formula, symmetry, system, functional, remark, result
monoclinic Ag2SrSiSe2S2, C2, holes, r2SCAN with spin–orbit coupling, "The undoped crystal's own electrons and holes change the coefficient by 10 μV/K or more up to 10¹⁸ per cm³ at 900 K, and the second set's often at heavier doping and lower temperature too. Those values hang on the gap, and on giving electrons and holes the same relaxation time. r2SCAN usually makes a gap too narrow. HSE06 gives these bands a gap of 1.35 eV", thermopower at room temperature for a doping level of 1e+18 cm⁻³ 382 μV/K; thermopower at room temperature for a doping level of 1e+19 cm⁻³ 194 μV/K; thermopower at room temperature for a doping level of 1e+20 cm⁻³ 60 μV/K
monoclinic Cs4Sb2O5, Cm, holes, r2SCAN with spin–orbit coupling, -, thermopower at room temperature for a doping level of 1e+18 cm⁻³ 655 μV/K; thermopower at room temperature for a doping level of 1e+19 cm⁻³ 458 μV/K; thermopower at room temperature for a doping level of 1e+20 cm⁻³ 270 μV/K; thermopower at room temperature for a doping level of 1e+21 cm⁻³ 106 μV/K
orthorhombic MoMgCa2N4, Pmn2_1, holes, r2SCAN with spin–orbit coupling, -, thermopower at room temperature for a doping level of 1e+18 cm⁻³ 631 μV/K; thermopower at room temperature for a doping level of 1e+19 cm⁻³ 433 μV/K; thermopower at room temperature for a doping level of 1e+20 cm⁻³ 239 μV/K; thermopower at room temperature for a doping level of 1e+21 cm⁻³ 83 μV/K
monoclinic Mg2CaSr3Ba2Si4O16, Pm, holes, r2SCAN with spin–orbit coupling, -, thermopower at room temperature for a doping level of 1e+18 cm⁻³ 751 μV/K; thermopower at room temperature for a doping level of 1e+19 cm⁻³ 553 μV/K; thermopower at room temperature for a doping level of 1e+20 cm⁻³ 357 μV/K; thermopower at room temperature for a doping level of 1e+21 cm⁻³ 174 μV/K
TlClO3, R3m, holes, r2SCAN with spin–orbit coupling, -, thermopower at room temperature for a doping level of 1e+18 cm⁻³ 776 μV/K; thermopower at room temperature for a doping level of 1e+19 cm⁻³ 578 μV/K; thermopower at room temperature for a doping level of 1e+20 cm⁻³ 382 μV/K; thermopower at room temperature for a doping level of 1e+21 cm⁻³ 196 μV/K
orthorhombic Ba5As2OS, Cmc2_1, electrons, HSE06 with spin–orbit coupling, -, thermopower at room temperature for a doping level of 1e+18 cm⁻³ -399 μV/K; thermopower at room temperature for a doping level of 1e+19 cm⁻³ -211 μV/K; thermopower at room temperature for a doping level of 1e+20 cm⁻³ -74 μV/K
trigonal Bi2Mg2Sr, P-3m1, holes, r2SCAN with spin–orbit coupling, "The undoped crystal's own electrons and holes change the coefficient by 10 μV/K or more up to 10¹⁸ per cm³ at 600 K and up to 10¹⁹ at 900 K, and the second set's often at heavier doping and lower temperature too. Those values hang on the gap, and on giving electrons and holes the same relaxation time. r2SCAN usually makes a gap too narrow. HSE06 gives these bands a gap of 0.50 eV", thermopower at room temperature for a doping level of 1e+18 cm⁻³ 391 μV/K; thermopower at room temperature for a doping level of 1e+19 cm⁻³ 202 μV/K; thermopower at room temperature for a doping level of 1e+20 cm⁻³ 65 μV/K
TaMoN, P4/nmm, holes, HSE06 with spin–orbit coupling, -, thermopower at room temperature for a doping level of 1e+18 cm⁻³ 2 μV/K; thermopower at room temperature for a doping level of 1e+19 cm⁻³ 2 μV/K; thermopower at room temperature for a doping level of 1e+20 cm⁻³ 2 μV/K; thermopower at room temperature for a doping level of 1e+21 cm⁻³ 0 μV/K
monoclinic Au3GeP7, P2_1/m, holes, r2SCAN with spin–orbit coupling, "The undoped crystal's own electrons and holes change the coefficient by 10 μV/K or more up to 10²⁰ per cm³ at 300 K, up to 10²¹ at 600 K and up to 10²¹ at 900 K, and the second set's often at heavier doping and lower temperature too. Those values hang on the overlap, and on giving electrons and holes the same relaxation time. r2SCAN can close a real gap. HSE06 gives these bands no gap", thermopower at room temperature for a doping level of 1e+18 cm⁻³ 11 μV/K; thermopower at room temperature for a doping level of 1e+19 cm⁻³ 11 μV/K; thermopower at room temperature for a doping level of 1e+20 cm⁻³ 17 μV/K; thermopower at room temperature for a doping level of 1e+21 cm⁻³ 25 μV/K
rhombohedral PbZrO3 (lead zirconate), R-3, electrons, r2SCAN with spin–orbit coupling, -, thermopower at room temperature for a doping level of 1e+18 cm⁻³ -692 μV/K; thermopower at room temperature for a doping level of 1e+19 cm⁻³ -494 μV/K; thermopower at room temperature for a doping level of 1e+20 cm⁻³ -297 μV/K; thermopower at room temperature for a doping level of 1e+21 cm⁻³ -111 μV/K
rhombohedral Al6Ge5, R-3c, holes, HSE06 with spin–orbit coupling, -, thermopower at room temperature for a doping level of 1e+18 cm⁻³ 412 μV/K; thermopower at room temperature for a doping level of 1e+19 cm⁻³ 221 μV/K; thermopower at room temperature for a doping level of 1e+20 cm⁻³ 92 μV/K; thermopower at room temperature for a doping level of 1e+21 cm⁻³ 61 μV/K
wurtzite-kesterite ZnAg2SiS4, -, holes, r2SCAN with spin–orbit coupling, -, thermopower at room temperature for a doping level of 1e+18 cm⁻³ 517 μV/K; thermopower at room temperature for a doping level of 1e+19 cm⁻³ 323 μV/K; thermopower at room temperature for a doping level of 1e+20 cm⁻³ 165 μV/K; thermopower at room temperature for a doping level of 1e+21 cm⁻³ 94 μV/K
orthorhombic MgB2C2, Pnnm, electrons, r2SCAN with spin–orbit coupling, -, thermopower at room temperature for a doping level of 1e+18 cm⁻³ -566 μV/K; thermopower at room temperature for a doping level of 1e+19 cm⁻³ -369 μV/K; thermopower at room temperature for a doping level of 1e+20 cm⁻³ -185 μV/K; thermopower at room temperature for a doping level of 1e+21 cm⁻³ -67 μV/K
monoclinic ThB2O5, C2/c, electrons, r2SCAN with spin–orbit coupling, "The electrons are so heavy that they may hop rather than move in bands, which the calculation assumes", thermopower at room temperature for a doping level of 1e+18 cm⁻³ -801 μV/K; thermopower at room temperature for a doping level of 1e+19 cm⁻³ -603 μV/K; thermopower at room temperature for a doping level of 1e+20 cm⁻³ -405 μV/K; thermopower at room temperature for a doping level of 1e+21 cm⁻³ -206 μV/K
tetragonal Cd2TeSe, I-42d, electrons, HSE06 with spin–orbit coupling, -, thermopower at room temperature for a doping level of 1e+18 cm⁻³ -209 μV/K; thermopower at room temperature for a doping level of 1e+19 cm⁻³ -69 μV/K
α-rubidium azide, I4/mcm, electrons, r2SCAN with spin–orbit coupling, -, thermopower at room temperature for a doping level of 1e+18 cm⁻³ -529 μV/K; thermopower at room temperature for a doping level of 1e+19 cm⁻³ -333 μV/K; thermopower at room temperature for a doping level of 1e+20 cm⁻³ -154 μV/K; thermopower at room temperature for a doping level of 1e+21 cm⁻³ -62 μV/K
Fe(C4H4N8)(SCN)2·2H2O, P-1, electrons, r2SCAN with spin–orbit coupling, "The undoped crystal's own electrons and holes change the coefficient by 10 μV/K or more up to 10¹⁹ per cm³ at 600 K and up to 10²⁰ at 900 K, and the second set's often at heavier doping and lower temperature too. Those values hang on the gap, and on giving electrons and holes the same relaxation time. r2SCAN usually makes a gap too narrow. HSE06 gives these bands a gap of 1.83 eV; The electrons are so heavy that they may hop rather than move in bands, which the calculation assumes", thermopower at room temperature for a doping level of 1e+18 cm⁻³ -702 μV/K; thermopower at room temperature for a doping level of 1e+19 cm⁻³ -504 μV/K; thermopower at room temperature for a doping level of 1e+20 cm⁻³ -307 μV/K; thermopower at room temperature for a doping level of 1e+21 cm⁻³ -114 μV/K
orthorhombic Sn2Ba3O7, Cmmm, electrons, HSE06 with spin–orbit coupling, -, thermopower at room temperature for a doping level of 1e+18 cm⁻³ -351 μV/K; thermopower at room temperature for a doping level of 1e+19 cm⁻³ -166 μV/K; thermopower at room temperature for a doping level of 1e+20 cm⁻³ -47 μV/K
monoclinic SnMgAsP, Cc, holes, HSE06 with spin–orbit coupling, -, thermopower at room temperature for a doping level of 1e+18 cm⁻³ 438 μV/K; thermopower at room temperature for a doping level of 1e+19 cm⁻³ 256 μV/K; thermopower at room temperature for a doping level of 1e+20 cm⁻³ 130 μV/K; thermopower at room temperature for a doping level of 1e+21 cm⁻³ 54 μV/K
monoclinic K2(HCO3)F·H2O, P2_1/m, holes, HSE06 with spin–orbit coupling, "The holes are so heavy that they may hop rather than move in bands, which the calculation assumes", thermopower at room temperature for a doping level of 1e+18 cm⁻³ 819 μV/K; thermopower at room temperature for a doping level of 1e+19 cm⁻³ 621 μV/K; thermopower at room temperature for a doping level of 1e+20 cm⁻³ 422 μV/K; thermopower at room temperature for a doping level of 1e+21 cm⁻³ 218 μV/K
trigonal Ca3TeSe2, P-3m1, holes, HSE06 with spin–orbit coupling, -, thermopower at room temperature for a doping level of 1e+18 cm⁻³ 414 μV/K; thermopower at room temperature for a doping level of 1e+19 cm⁻³ 225 μV/K; thermopower at room temperature for a doping level of 1e+20 cm⁻³ 82 μV/K; thermopower at room temperature for a doping level of 1e+21 cm⁻³ 25 μV/K
rhombohedral Ti3ZrBa4O12, R-3m, holes, HSE06 with spin–orbit coupling, -, thermopower at room temperature for a doping level of 1e+18 cm⁻³ 639 μV/K; thermopower at room temperature for a doping level of 1e+19 cm⁻³ 441 μV/K; thermopower at room temperature for a doping level of 1e+20 cm⁻³ 246 μV/K; thermopower at room temperature for a doping level of 1e+21 cm⁻³ 90 μV/K
LiAlMo2O8, P-1, electrons, HSE06 with spin–orbit coupling, "The electrons are so heavy that they may hop rather than move in bands, which the calculation assumes", thermopower at room temperature for a doping level of 1e+18 cm⁻³ -732 μV/K; thermopower at room temperature for a doping level of 1e+19 cm⁻³ -534 μV/K; thermopower at room temperature for a doping level of 1e+20 cm⁻³ -336 μV/K; thermopower at room temperature for a doping level of 1e+21 cm⁻³ -141 μV/K
AgCd2InSe4, I-42m, holes, HSE06 with spin–orbit coupling, -, thermopower at room temperature for a doping level of 1e+18 cm⁻³ 466 μV/K; thermopower at room temperature for a doping level of 1e+19 cm⁻³ 280 μV/K; thermopower at room temperature for a doping level of 1e+20 cm⁻³ 133 μV/K; thermopower at room temperature for a doping level of 1e+21 cm⁻³ 48 μV/K